DFT results

aqueous W-O scission with the HF/H3O⁺ pair as the etchant (WO2(OH)-OWO2OH cluster for WO3), via initial addition of the incoming ligand to the metal, 1 M etchant as a preformed complex, 3 added explicit waters by ωB97M-V/SMD//B3LYP-D4 (remark: this method missed its lab check; includes the metal's uptake of water; the metal may hold too few waters; forms with a further bridge, which can be much lower, were left out) -> Eel(reactant complex) − Eel(separated reactants) -60.9 kJ/mol, Eel(TS1) − Eel(separated reactants) for W–F bond formation with H transfer -57.4 kJ/mol, first-intermediate electronic energy (after the metal binds a new group other than water, before bond cleavage) referenced to the reactants at infinite separation -149.1 kJ/mol, ΔE_elec of the H-transfer transition state TS2 vs. separated reactants -120.7 kJ/mol, relative electronic energy of intermediate 2 with the bond uncleaved and a new ligand other than water at the metal center (separated reactants = 0) -132.4 kJ/mol, relative electronic energy of TS3 (W-O scission, separated reactants set to zero) -96.3 kJ/mol
aqueous cleavage of the Ga-O bond of Ga(OH)2(H2O)-OIn(OH)2(H2O) (a cluster model of an oxide of In, Ga, Zn or Sn, such as IGZO or ITO) by F⁻, 3 extra explicit H2O, [etchant] = 1 M, incoming ligand coordinates to the metal first by ωB97M-V/SMD//B3LYP-D4 (remark: this method missed its lab check; includes the metal's uptake of water; the metal may hold too few waters; forms with a further bridge, which can be much lower, were left out) -> Eel(reactant complex) − Eel(separated reactants) -112.0 kJ/mol, electronic energy of TS1 (Ga–F bond formation) relative to the isolated reactants -88.0 kJ/mol, electronic energy, with respect to the isolated reactants, of the intermediate with the bond unbroken and a new group other than H2O bound to the metal centre -108.5 kJ/mol, electronic energy ΔE of the second TS (rupture of the Ga–O bond) measured from the separated reactants -86.7 kJ/mol, electronic energy change from the isolated reactants to the product complex -93.0 kJ/mol
H3PO4 attack on an In(OH)F(H2O)-OIn(OH)2(H2O) cluster representing In2O3 with In–O bond rupture in aqueous medium, 3 extra explicit H2O, [etchant] = 1 M, incoming ligand coordinates to the metal first by ωB97M-V/SMD//B3LYP-D4 (remark: this method missed its lab check; includes the metal's uptake of water; the metal may hold too few waters; forms with a further bridge, which can be much lower, were left out) -> Eel(reactant complex) − Eel(separated reactants) -169.4 kJ/mol, electronic energy of TS1 (In–O bond formation) relative to the isolated reactants -163.2 kJ/mol, electronic energy, with respect to the isolated reactants, of the intermediate with the bond unbroken and a new group other than H2O bound to the metal centre -214.5 kJ/mol, electronic energy ΔE of the second TS (rupture of the In–O bond) measured from the separated reactants -167.3 kJ/mol, electronic energy change from the isolated reactants to the product complex -168.1 kJ/mol
the aqueous cleavage of the Si-O bond of Si(OPO(OH)2)(OSiH3)2-OSiH3 (a cluster model of SiO2) by H3PO4, 3 further explicit waters, etchant at 1 mol/L, associative path by ωB97M-V/SMD//B3LYP-D4 (remark: this method missed its lab check) -> Eel(reactant complex) − Eel(separated reactants) -77.7 kJ/mol, Eel(TS1) − Eel(separated reactants) for Si–O bond formation with H transfer -44.7 kJ/mol, electronic energy of the first intermediate (adduct) relative to the separated reactants -52.1 kJ/mol, ΔE_elec of the H-transfer transition state TS2 vs. separated reactants -39.3 kJ/mol, ΔE_elec of INT2 (adduct) vs. separated reactants -41.6 kJ/mol, electronic energy change from the isolated reactants to intermediate 3 (adduct) -47.6 kJ/mol